Within r2SCAN+U+rVV10, Tl2MnF5·H2O [#63] is found to have a B_0 of 35 GPa.

Ga2ZrBr4Cl2 [#12] was studied in r2SCAN+rVV10, where its minimum Zr–Cl interatomic distance equals 2.45 Å, its minimum Zr–Br interatomic distance equals 2.64 Å and its minimum Ga–Br interatomic distance equals 2.92 Å.

silver bismuthate (AgBiO3) [#12] was studied in hybrid DFT (HSE06), where its computed smallest direct band-gap energy E_g,dir equals 0.18 eV, its computed band gap including spin-orbit coupling equals 0.17 eV and its computed direct band gap with SOC equals 0.18 eV. In the lab, AgBiO3 (R-3) shows an optical gap of 0.87 eV (diffuse reflectance).

Ni2CuSb [Fm-3m] was studied in DFT (r2SCAN), where its mean atomic volume equals 13.0 A^3/atom.

Within DFT (r2SCAN), SrY2IrO6 [#14] is found to have a T_ord (mean field) of 24 K, a Curie–Weiss temperature of -19 K, a bandwidth of spin-wave excitations of 15 meV, a highest magnon speed of 10 km/s and a minimum magnon velocity v_min of 1.1 km/s.

Within DFT (r2SCAN), Ag3Zn [#59] is found to have an Ag–Ag nearest-neighbor distance of 2.81 Å and a minimum Ag–Zn interatomic distance of 2.83 Å.

Y8Si3Te4S [R-3m] was studied in r2SCAN+rVV10, where its CIELAB lightness equals 65, its a* coordinate in CIELAB color space equals 2, its b* value equals 3 and its CIE 1976 a,b chroma equals 3.

BaAuO2 [#12] was studied in DFT (r2SCAN), where its computed smallest direct band-gap energy E_g,dir equals 1.80 eV and its computed band gap including spin-orbit coupling equals 1.61 eV.

Within DFT (r2SCAN), ZnRhTeO6 [P-31c] is found to have a DOS at E_F with SOC of 0.40 per eV per atom.

Within r2SCAN+rVV10, C13H13BrN2O4 [#2] is found to have an electric field gradient V_zz at Br of 71.6 ×10²¹ V/m², an electric field gradient asymmetry η at the bromine nucleus of 0.16, a magnitude of the Br quadrupole coupling constant of 535 MHz and a max. NQR freq. (Br) of 268 MHz.

Ti7As4 [#12] was studied in DFT (r2SCAN), where its N(E_F) equals 0.64 per eV per atom.

Cs2HgPtCl6 [#139] was studied in r2SCAN+SOC, where its r2SCAN gap with SOC equals 1.31 eV.

Within DFT (r2SCAN), Ca3NiC4 [C2/m] is found to have a wavelength of the dip in R(λ) of 610 nm and a reflectance R(λ_dip) of 22 %.

Within DFT (r2SCAN), TaFe2B2 [#139] is found to have a (ρλ)_max (worst transport axis) of 11.9 ×10⁻¹⁶ Ω m² and a transport spin polarization of 21 %.

Within DFT (r2SCAN), RbCuTiSe2S [#63] is found to have an enthalpy of formation of -1.19 eV per atom.

Y4CuSe2S [#10] was studied in DFT (r2SCAN), where its average Y Bader charge equals 1.70 e, its average Cu Bader charge equals -2.04 e, its average Se Bader charge equals -1.55 e and its average S Bader charge equals -1.66 e.

TlTi2Cl6 [#12] was studied in r2SCAN+U+rVV10, where its net magnetic moment μ equals 0.33 μ_B/atom.

Within hybrid DFT (HSE06), KSr2MnBr8 [#10] is found to have a computed smallest direct band-gap energy E_g,dir of 1.28 eV.

C10H14N3NaO5S [P-1] was studied in r2SCAN+rVV10, where its computed band gap E_g equals 2.74 eV.

VNiIr6 [#69] was studied in DFT (r2SCAN), where its CIELAB lightness equals 89, its a* coordinate in CIELAB color space equals 0.00, its b* value equals 1 and its CIE 1976 a,b chroma equals 1.

Within hybrid DFT (HSE06), AgCuSbO4 [#74] is found to have a computed smallest direct band-gap energy E_g,dir of 1.82 eV and a computed band gap including spin-orbit coupling of 1.77 eV.

Dy5Mo2O12 [C2] was studied in hybrid DFT (HSE06) (remark: 4f levels left out), where its computed band gap E_g equals 1.47 eV.

Within DFT (r2SCAN), C-type gallium metaphosphate [#9] is found to have a minimum P–O interatomic distance of 1.48 Å and a minimum Ga–O interatomic distance of 1.92 Å.

Ni8P [#139] was studied in DFT (r2SCAN) (remark: metallic, and in good metals electrons carry most of the heat), where its Pugh's ratio B/G equals 2.55, its v_l equals 6.13 km/s, its shear-wave speed c_s equals 3.11 km/s, its mean sound velocity v_m equals 3.49 km/s, its Debye temperature equals 475 K and its minimum lattice thermal conductivity equals 1.4 W/(m·K).